Calculated properties

Within DFT (r2SCAN), V$_{\mathrm{Co}}^{×}$ in MnCoGa$_2$ (space group I4/mmm, tetragonal) (32-atom supercell) (remark: doubtful: it relaxed to a cell whose proportions differ from the given one's by over 8%) is found to have an electronic density of states near the Fermi level (within about 0.4 eV) of 0.416 states/eV per atom, a spin polarization near the Fermi level of 7.49 %, a net spin magnetization integrated over the cell of 0.717 Bohr magnetons and a maximum local spin moment of 3.625 Bohr magnetons. Sc$_{\mathrm{Pd}}^{×}$ (12-fold site) in ScPd$_5$S (space group P4/mmm, tetragonal) (28-atom supercell) was studied in DFT (r2SCAN), where its electronic density of states near the Fermi level (within about 0.4 eV) equals 0.435 states/eV per atom.